Computed values

Crystal & Case & Functional & Remark & Log10 of the uptake rate on oxidised Cu over that on SiO2 (150 °C) & Log10 of the uptake rate on oxidised Cu over that on SiO2 (250 °C) & Log10 of the uptake rate on oxidised Cu over that on SiO2 (350 °C) \\
\hline
model native CuO_x surface (Cu$_2$O(100), 5.6 bridge-bonded OH per nm²) relative to an amorphous SiO$_2$ surface (4.1 OH per nm²) & initial uptake of tetraisopropoxohafnium with no inhibitor, at 10 Pa precursor & transition-state theory on rev-vdW-DF2//r2SCAN+rVV10 (no better than guessing on published processes) & this method missed its lab check on sticking probabilities; first steps on ideal surfaces, not a film's selectivity; one patch of a glass that a learned potential made; the slab has a lower form; this approach missed its lab check on selectivity & 0.0 & 0.0 & 0.2 \\